First-principles data

Task: estimate the r2SCAN result for the (10-11) surface of Ti2AlN (R-3m) (ending in half a plane of Al over Ti).
Answer: surface relaxation Δz of the outer Al atoms (relative to the slab center, outward positive) -0.32 Å

Q: What does r2SCAN give for a (211) slab of scandium nickel boride (ScNiB4) (Pbam) (top layer ScNiB4, then ScNiB4)?
A: The surface relaxation Δz of the outer Sc atoms (relative to the slab center, outward positive) is -0.08 Å and the surface relaxation Δz of the outer Ni atoms (relative to the slab center, outward positive) is -0.16 Å.

Task: estimate the r2SCAN+rVV10 result for a cubic potassium hexachlorotellurate(311) slab (top layer Cl (out of KCl3), then KCl2 (out of KCl3) and Te).
Answer: surface relaxation Δz of the outer Cl atoms (relative to the slab center, outward positive) -0.08 Å

Task: estimate the r2SCAN result for a B1 magnesium sulphide(110) slab (top layer MgS, then MgS).
Answer: surface relaxation Δz of the outer Mg atoms (relative to the slab center, outward positive) -0.25 Å and surface relaxation Δz of the outer S atoms (relative to the slab center, outward positive) 0.06 Å

Q: What does r2SCAN give for a (0001) slab of Ca-Rh-Al compound Ca2RhAl3 (P63/mmc) (top layer a half layer of Rh, then Ca)?
A: The surface relaxation Δz of the outer Rh atoms (relative to the slab center, outward positive) is -0.47 Å.

Q: What does r2SCAN+rVV10 give for a Ge2Te3(0001) slab (P-31m) (top layer 3 Te, then Ge)?
A: The surface relaxation Δz of the outer Te atoms (relative to the slab center, outward positive) is -0.01 Å.

Q: What does r2SCAN+U give for a fresnoite-type Rb2V3O8(100) slab (top layer O, then Rb)?
A: The surface relaxation Δz of the outer O atoms (relative to the slab center, outward positive) is -0.12 Å.

Q: What does r2SCAN give for a hexagonal barium vanadium sulfide(10-10) slab (top layer BaS, then 2 S)?
A: The surface relaxation Δz of the outer S atoms (relative to the slab center, outward positive) is 0.02 Å and the surface relaxation Δz of the outer Ba atoms (relative to the slab center, outward positive) is -0.36 Å.

Q: What does r2SCAN give for an ordered Ga0.75Al0.25P(100) slab (P-43m) (top layer a half layer of Ga, then 2 P)?
A: The surface relaxation Δz of the outer Ga atoms (relative to the slab center, outward positive) is -1.09 Å.

Task: estimate the r2SCAN result for the (100) surface of Bi2Ga2Al2O9 (Pbam) (ending in Bi over Ga).
Answer: surface relaxation Δz of the outer Bi atoms (relative to the slab center, outward positive) -0.08 Å

Task: estimate the r2SCAN result for a (001) slab of V-Mo compound V5Mo2 (C2/m) (top layer a half layer of V, then V, Mo, V, V and Mo).
Answer: surface relaxation Δz of the outer V atoms (relative to the slab center, outward positive) -0.37 Å

Q: What does r2SCAN give for the (10-12) surface of LaPd2In (P63/mmc) (ending in Pd over LaPd)?
A: The surface relaxation Δz of the outer Pd atoms (relative to the slab center, outward positive) is -0.26 Å.

Task: estimate the r2SCAN result for a (001) slab of Ni-Bi compound NiBi2 (C2/m) (top layer Bi, then Bi and Ni).
Answer: surface relaxation Δz of the outer Bi atoms (relative to the slab center, outward positive) -0.11 Å

Task: estimate the r2SCAN result for a (100) slab of rubidium samarium fluoride (RbSm3F10) (Fm-3m) (top layer Sm, then a half layer of Rb and 4 F).
Answer: surface relaxation Δz of the outer Sm atoms (relative to the slab center, outward positive) -1.11 Å

Q: What does r2SCAN give for a La6N3SeS2(001) slab (C2/m) (top layer a half layer of Se, then La)?
A: The surface relaxation Δz of the outer Se atoms (relative to the slab center, outward positive) is 0.10 Å.

Task: estimate the r2SCAN result for a hafnia(100) slab (Pca21) (top layer O, then O and Hf).
Answer: surface relaxation Δz of the outer O atoms (relative to the slab center, outward positive) -0.16 Å

Q: What does r2SCAN give for a (001) slab of calcium nickel ruthenium oxide (Ca2NiRuO6) (C2/m) (top layer a half layer of Ni, then O)?
A: The surface relaxation Δz of the outer Ni atoms (relative to the slab center, outward positive) is -0.42 Å.

Q: What does r2SCAN+rVV10 give for a K2Na(CO3)(HCO3)·2H2O(001) slab (Pnma) (top layer H, then 2 O)?
A: The surface relaxation Δz of the outer H atoms (relative to the slab center, outward positive) is 0.43 Å.

Q: What does r2SCAN+rVV10 give for a (010) slab of barium zinc arsenide (Ba3Zn2As4) (C2/m) (top layer Ba3Zn2As4, then Ba3Zn2As4)?
A: The surface relaxation Δz of the outer Zn atoms (relative to the slab center, outward positive) is -0.23 Å and the surface relaxation Δz of the outer As atoms (relative to the slab center, outward positive) is 0.02 Å.

Q: What does r2SCAN give for a Ca4PNSe(110) slab (Cmcm) (top layer a half layer of Ca, then Ca)?
A: The surface relaxation Δz of the outer Ca atoms (relative to the slab center, outward positive) is -0.41 Å.

Task: estimate the r2SCAN+U+rVV10 result for a Fe3(PO4)2·8H2O(20-1) slab (C2/m) (top layer 2 H, then 2 O, 2 H, 2 O and P).
Answer: surface relaxation Δz of the outer H atoms (relative to the slab center, outward positive) 0.18 Å

Q: What does r2SCAN give for a L12 TiPt3(110) slab (top layer a half layer of Pt, then TiPt)?
A: The surface relaxation Δz of the outer Pt atoms (relative to the slab center, outward positive) is -0.12 Å.

Q: What does r2SCAN+rVV10 give for the (100) surface of SnTe2 (Pbca) (ending in Te over Sn)?
A: The surface relaxation Δz of the outer Te atoms (relative to the slab center, outward positive) is -0.04 Å.

Q: What does r2SCAN+rVV10 give for a (010) slab of gold aluminum selenide (AuAlSe2) (Ibam) (top layer Se, then AuAl)?
A: The surface relaxation Δz of the outer Se atoms (relative to the slab center, outward positive) is 0.02 Å.

Task: estimate the r2SCAN result for the (001) surface of Y3Ni4Al2 (C2/m) (ending in Y over Ni).
Answer: surface relaxation Δz of the outer Y atoms (relative to the slab center, outward positive) 0.01 Å

Q: What does r2SCAN+rVV10 give for a (111) slab of cesium tetrachloroaurate(III) (C2/c) (top layer Cl, then Cl, Cl, Cl and Cs)?
A: The surface relaxation Δz of the outer Cl atoms (relative to the slab center, outward positive) is -0.04 Å.

Task: estimate the r2SCAN+rVV10 result for a Th(C2O4)2·2H2O(100) slab (C2/c) (top layer H, then H, a half layer of O and O).
Answer: surface relaxation Δz of the outer H atoms (relative to the slab center, outward positive) -0.15 Å

Q: What does r2SCAN+rVV10 give for a (010) slab of silver magnesium gallium selenide (AgMgGaSe3) (Cm) (top layer AgMgGaSe3, then AgMgGaSe3)?
A: The surface relaxation Δz of the outer Ga atoms (relative to the slab center, outward positive) is -0.52 Å, the surface relaxation Δz of the outer Mg atoms (relative to the slab center, outward positive) is -0.45 Å and the surface relaxation Δz of the outer Ag atoms (relative to the slab center, outward positive) is -0.68 Å.

Q: What does r2SCAN+rVV10 give for the (001) surface of C4H4BrCsN2O3 (P21/c) (ending in H over O)?
A: The surface relaxation Δz of the outer H atoms (relative to the slab center, outward positive) is 0.22 Å.

Task: estimate the r2SCAN+rVV10 result for a (101) slab of silver cadmium aluminum selenide (AgCd2AlSe4) (I-42m) (top layer a half layer of Ag, then Se).
Answer: surface relaxation Δz of the outer Ag atoms (relative to the slab center, outward positive) -1.14 Å

Q: What does r2SCAN+rVV10 give for a Ba3Ge2N2(20-1) slab (P21/m) (top layer Ba, then Ba and BaGeN)?
A: The surface relaxation Δz of the outer Ba atoms (relative to the slab center, outward positive) is -0.06 Å.

Q: What does r2SCAN give for a (001) slab of samarium iridium antimonide (SmIrSb) (Pnma) (top layer Sm, then IrSb)?
A: The surface relaxation Δz of the outer Sm atoms (relative to the slab center, outward positive) is -0.24 Å.